Calculated properties

- Sr₃Co₄Ga₄ (I4̄3m): r²SCAN shear modulus μ 37.6 GPa, E-modulus 94.4 GPa, Poisson coefficient 0.26, volumetric mass density 5.90 g/cm3, modulus of hydrostatic compression 64.4 GPa, universal anisotropic index 0.02
- MgZr₂Mn (P4/mmm): r²SCAN shear modulus μ 41.5 GPa, E-modulus 104 GPa, Poisson coefficient 0.25, volumetric mass density 5.19 g/cm3, modulus of hydrostatic compression 70.1 GPa, universal anisotropic index 0.94
- La₄Pd₁₂Ga (Im3̄m): r²SCAN shear modulus μ 25.5 GPa, E-modulus 71.4 GPa, Poisson coefficient 0.40, volumetric mass density 9.93 g/cm3, modulus of hydrostatic compression 121 GPa, universal anisotropic index 0.20
- Pd₂Al (Pnma): r²SCAN shear modulus μ 57.1 GPa, E-modulus 154 GPa, Poisson coefficient 0.35, volumetric mass density 9.26 g/cm3, modulus of hydrostatic compression 174 GPa, universal anisotropic index 0.38; vs expt.: density = 9.339 g/cm³ (X-ray)
- Zr₂AgZn₂ (P4/mbm): r²SCAN shear modulus μ 52.4 GPa, E-modulus 137 GPa, Poisson coefficient 0.30, volumetric mass density 7.63 g/cm3, modulus of hydrostatic compression 115 GPa, universal anisotropic index 1.7
- CrGeNbO6 (P42nm): r²SCAN+U shear modulus μ 118 GPa, E-modulus 303 GPa, Poisson coefficient 0.28, volumetric mass density 5.58 g/cm3, modulus of hydrostatic compression 231 GPa, universal anisotropic index 1.3
- HfPdCuSi₂ (I4̄m2): r²SCAN shear modulus μ 71.8 GPa, E-modulus 189 GPa, Poisson coefficient 0.32, volumetric mass density 9.08 g/cm3, modulus of hydrostatic compression 170 GPa, universal anisotropic index 0.39
- ZrCoNiSn (F4̄3m): r²SCAN shear modulus μ 69.3 GPa, E-modulus 180 GPa, Poisson coefficient 0.30, volumetric mass density 8.75 g/cm3, modulus of hydrostatic compression 151 GPa, universal anisotropic index 0.33
- defect stannite zinc gallium sulfide: r²SCAN shear modulus μ 32.1 GPa, E-modulus 80.1 GPa, Poisson coefficient 0.25, volumetric mass density 3.80 g/cm3, modulus of hydrostatic compression 52.9 GPa, universal anisotropic index 1.2; vs expt.: ZnGa2S4 (phase not stated): density = 3.8 g/cm³ (defect chalcopyrite structure uncertain)
- TiVGeC (P-6m2): r²SCAN shear modulus μ 108 GPa, E-modulus 270 GPa, Poisson coefficient 0.24, volumetric mass density 6.10 g/cm3, modulus of hydrostatic compression 175 GPa, universal anisotropic index 0.40
- Ta₂NbW (Fm3̄m): r²SCAN shear modulus μ 63.1 GPa, E-modulus 173 GPa, Poisson coefficient 0.37, volumetric mass density 15.3 g/cm3, modulus of hydrostatic compression 222 GPa, universal anisotropic index 0.13
- Rb₂KRhH₆ (Fm3̄m): r²SCAN shear modulus μ 17.1 GPa, E-modulus 42.2 GPa, Poisson coefficient 0.23, volumetric mass density 3.39 g/cm3, modulus of hydrostatic compression 26.4 GPa, universal anisotropic index 0.00